First-principles data

formula  system  method  average Born effective charge of Ho [e]  average Born effective charge of Hf [e]  average Born effective charge of O [e]
monoclinic (P21/c) HfO2 with Ho on 18.8% of the cation sites and compensating vacancies on 4.69% of the O sites  stress-free, one quasi-random Hf26Ho6O61 cell  r2SCAN+rVV10  3.87  5.04  -2.53